DFT results

Ba4N2BrI (No. 166) | r²SCAN | density ρ: 5.319 g/cc | nearest-neighbor distance averaged over all atoms: 2.997 angstrom | cell length a: 4.173 angstrom | c lattice constant: 48.69 angstrom | average nearest-neighbor distance at the 3-coordinate Ba site: 2.813 angstrom
Mn6FeGaC2 (No. 225) | vdW-DF-cx | DOS within ~0.2 eV of E_F: 0.992 states/eV per atom | spin polarisation of the electronic states near the Fermi level: 13.28 % | max. atomic spin moment m_s: 3.076 μB
MgAgHg2Te4 (Ama2) | HSEsol | calculated band gap: 0.00 eV
HfAu4 (No. 139) | SevenNet-l3i5 (machine-learned potential) | frequency of the lowest Γ-point optical mode (negative values denote imaginary frequencies): 46.37 cm⁻¹
MnCo3Ni2 (Amm2) | HSE (remark: doubtful: it includes the strain energy of another functional's geometry) | formation energy: 0.12 eV/atom
Ti2CoAl5 (No. 12) | TM | V/N: 14.8 Å³ per atom
ScIn2Te4 (No. 166) | MGGAC | DOS within ~0.2 eV of E_F: 0.499 states/eV per atom
Mg2ScBiO6 (No. 146) | r²SCAN | formation energy: -2.53 eV/atom
C16H15 (No. 2), at 2 GPa | rVV10 | V/N: 7.8 Å³ per atom
HfZrVS6 (P312) | vdW-DF-C09 | DOS within ~0.2 eV of E_F: 0.487 states/eV per atom | spin polarisation of the electronic states near the Fermi level: 93.63 % | max. atomic spin moment m_s: 1.058 μB
Cu5Ge (No. 155) | optB88-vdW | DOS within ~0.2 eV of E_F: 0.275 states/eV per atom
W3Si2 (No. 127) | r²SCAN | DOS within ~0.2 eV of E_F: 0.446 states/eV per atom
TiPdAu6 (No. 12), uniaxial strain ε = +2% along [100] | EAM (force field) | total energy per atom referenced to zero strain: 1.269 meV per atom | σ (uniaxial, tension positive): 1.203 GPa
La2GeBr2 (P-3m1), +2.25% shear strain between [1-100] and [11-20] | r2SCAN+D3(BJ) | total energy per atom referenced to zero strain: 1.220 meV per atom | shearing stress (τ): 0.530 GPa
Hf3Sn (Pm-3m) | SCAN | V/N: 21.0 Å³ per atom
NiFe6Ge6 (No. 71) | r²SCAN | DOS within ~0.4 eV of E_F: 0.499 states/eV per atom | spin polarisation of the electronic states near the Fermi level: -38.53 % | max. atomic spin moment m_s: 2.417 μB